Crystal	Symmetry	System	Method	Remark	Result
bare (1-102)-oriented α-Al2O3 substrate	-	ordered monolayer of the carboxylic acid C5H10O2 (R-COOH → RCOO* + H*, R = butyl, H* on a surface anion), 1-molecule cell, 4.11 molecules/nm²	BEEF-vdW on rev-vdW-DF2 geometries	this kind of calculation missed its lab check; such changes were mostly too negative	surface-dipole contribution to the work function change on coating (vacuum-level step, no band bending) -1.38 eV
(101)-oriented α-cristobalite SiO2 with 4.9 single surface silanol groups per square nanometer	-	etch step (*NH)Si(CH3)3 + HF(g) → *NH2 + SiF(CH3)3(g) (HF breaking the last Si-N back bond), 1.63 nm² supercell	HSE06-D3(BJ)//r²SCAN+rVV10	the saddle covers only a later part of the step	theoretical energy gap E_g of the thin slab with its surface states at the transition state 5.98 eV
ordered Hf0.5Zr0.5O2	Pc, monoclinic	pair made of an interstitial hydrogen atom and tantalum on the hafnium site (H_{i}–Ta_{Hf}), polar orthorhombic polymorph, Hf/Zr ordered in alternate (001) layers, net charge -1, local symmetry C1	r2SCAN	-	length of the defect's H-Ta bond 1.818 Å; total spin moment m_spin 1 μB
low-density amorphous InGaZnO4 (5.53 g/cm³)	-	O atom (bonded to 3 In and 1 Zn; 2.69 Å from the defect) at an O vacancy holding two H (charge 0; as two H on metals; the missing O was bonded to 3 In and 1 Ga; nearest metals Ga at 1.9 Å, In at 2.3 Å, In at 2.4 Å, In at 2.8 Å and Zn at 3.3 Å)	HSE06 on r²SCAN geometries	such values missed their lab check; a learned potential made the glass; includes a lasting rearrangement of the glass	oxygen-17 quadrupolar coupling C_Q 3.51 MHz
Mo(110), with half a layer of O in threefold hollows (2×1), then modified (added Cl: 7.2 per nm²)	-	recoil ejection of Cl from the surface, kick along the outward normal to the Cl atom, which has 3 Cl-Mo bonds to the surface and is outermost, 1.12 nm² cell at 0 K, one trajectory after a recoil of 3.317 eV	r²SCAN molecular dynamics	the fragment may still share charge with the slab where its flight was stopped	potential energy gain after 13.99 fs 0.57 eV; potential energy gain after 26.3 fs 1.16 eV; potential energy gain after 43.5 fs 1.73 eV; potential energy gain after 64.5 fs 2.15 eV; potential energy gain after 85.5 fs 2.35 eV
amorphous In-Zn oxide (In:Zn = 5:1)	-	O atom (bonded to 2 In and 1 Zn; 2.98 Å from the defect) at interstitial H (charge +1; as a hydroxyl; nearest metals In at 2.5 Å, In at 2.6 Å, In at 2.7 Å, In at 2.8 Å and In at 3.2 Å)	r2SCAN	not checked against measurements; a learned potential made the glass; without the cell's charged background, about 0.2 eV higher per unit of positive charge; with the core hole its sign may differ	initial-state oxygen 1s core-electron binding energy minus its mean value in the film without defects -0.13 eV; initial-state oxygen 1s core-electron binding energy minus that of the same atom without the defect -0.13 eV
monoclinic HfO2	P21/c	S on O's site next to interstitial H, on the O site with 3 Hf neighbours at a mean 2.08 Å, net spin 1 μB at charge +2 and 0 μB at charge +1	HSE06	it has rearranged away from the named sites; one charge is never the lowest (negative U); such values missed their lab check	spectral width of the emission at T = 0 K (e⁻ capture, initial q = +2) 0.61 eV
W (tungsten)	Im-3m, cubic	ordered alloy formed by replacing 1 out of every 16 W atoms with As, charge-neutral W15As cell with Pm-3m symmetry, uniaxial tensile loading along [100], all other stress components relaxed to zero	PBEsol	not checked against measurements; earlier instabilities weren't tested	ideal tensile strength (first maximum of the true stress) 23.7 GPa; critical engineering strain ε_c at peak tensile stress 12.5 %; relative change in theoretical tensile strength σ_th vs. the pure host -20.7 %